First-principles data

Ca3SiO in Imma, -1% uniaxial strain along [010] by DFT (PBEsol) -> strain energy per atom 0.833 meV/atom, σ (uniaxial, tension positive) -1.239 GPa
orthorhombic Tl3Na6SbAs2O12 in I222, no. 23 by DFT (r2SCAN) -> calculated E_g 2.98 eV
trigonal V2MoO6 in P-31m, no. 162, on the lattice of Nb2MoO6 by DFT (r2SCAN) -> electronic DOS in a window of about ±0.2 eV centered on the Fermi energy 0.334 states/eV per atom, degree of spin polarisation around E_F 100 %, largest atomic spin magnetic moment 1.544 Bohr magnetons
monoclinic Cu3ScAl2Se6 in C2, no. 5 by HSE06+D3 -> calculated minimum direct band gap 2.483 eV
orthorhombic Hf2CN in Pmm2, no. 25 by DFT (LDA) -> calculated E_g 0.00 eV
orthorhombic PbH3BrClF in Pnma, no. 62, at 1 GPa by r2SCAN+D3(BJ) -> lowest optical phonon frequency at Γ (imaginary shown as negative) 16.54 cm⁻¹
cubic NaAgMnH6 in F-43m, no. 216 by DFT (PBEsol) -> lowest optical phonon frequency at Γ (imaginary shown as negative) -558.9 cm⁻¹
Zr5Cd2C3 in R-3m by DFT (LDA) -> formation energy -0.69 eV/atom